Simulation summary

[DFT-HSE06] Ge dangling bond (backed by two O and one Ge) with added Cl near the interface of GeO2 on Ge(001) (model 2), z = 1.2 Å into amorphous GeO2, with z = 0 at interface 1 (remark: one site in one model; shallow levels aren't counted; a lower structure may be missing): stable defect charge state q from VBM to CBM of Ge = 0.00 e
[DFT-HSE06] Cl-decorated Ge dangling-bond defect (two Ge-Ge back bonds, one Ge-O back bond) close to the Ge(001)-Al2O3 interface, 0.2 Å inside the Ge from interface 2, where its bottom (001) surface meets Al2O3 (remark: one site in one model; shallow levels aren't counted; a lower structure may be missing): stable defect charge state q from VBM to CBM of Ge = 0.00 e
[DFT-r2SCAN] near-interface H interstitial in HfO2/Ge(001), 1.2 Å into the Ge from interface 2, the lower (001) face of Ge against HfO2, bonded to 1 O at charge +1, bonded to 1 O at charge -1 (remark: one site in one model; shallow levels aren't counted; its depth differs with its charge): stable defect charge state q from VBM to CBM of Ge = 1 e
[HISS] threefold-coordinated Ge defect (bonded to three Ge) to which H is added, near the interface of SiO2 on (001)-oriented Ge, in the germanium, 1.0 Å away from interface 2 (remark: one site in one model; shallow levels aren't counted; a lower structure may be missing): stable defect charge state q from VBM to CBM of Ge = 0.00 e